DFT results

We ran SevenNet-l3i5 (machine-learned potential) on As2 Ni2 Sr1 (#69) and found that its volume is 18.0 Å³ per atom.
When Co4 Ge2 Hf1 Si2 Zr1 (#38) is calculated with GGA-PBEsol, the volume is 13.7 Å³ per atom.
We ran SevenNet-0+D3(BJ) (machine-learned potential) on As1 Cl1 Lu1 Tl1 (#160) and found that its volume is 27.4 Å³ per atom.
We ran r²SCAN on C1 Ge4 Si3 Sn2 (#8) and found that its volume is 21.2 Å³ per atom.